Simulation summary

The (010) facet of SrTh₃As₄ (Pmmm) was studied in RPBE, where its adsorption energy of O by RPBE equals -1.22 eV, its adsorption energy of CO by RPBE equals -0.59 eV and its adsorption energy of O less that of CO by RPBE equals -0.63 eV.

Within r2SCAN+U, ZnMnSi₂O₆ (C2/c) is found to have a density of 3.92 g/cm³ and an energy above competing phases of 11 meV/atom.

The (112) surface of kesterite Cu2ZnSnSe4 (I-4) was studied in r2SCAN+rVV10, where its surface energy equals 0.6 J/m2.

The (111) facet of Ca₇V₃N₉ (P2₁/m) was studied in r²SCAN, where its surface energy equals 1.0 J/m2.

La₄Al₃O₁₀ (I4/mmm) was studied in r²SCAN, where its computed band gap equals 0.0 eV.

TiTa₄W₃ (Pmmm) was studied in GGA-PBEsol, where its bulk modulus equals 233 GPa.

Within r2SCAN+rVV10, TlHgAsS₃ (Cmce) is found to have a computed band gap of 1.5 eV.

TlAg₁₆Al₇B₈O₃₂ (I4̄) was studied in HSE, where its volume equals 11 Å³/atom.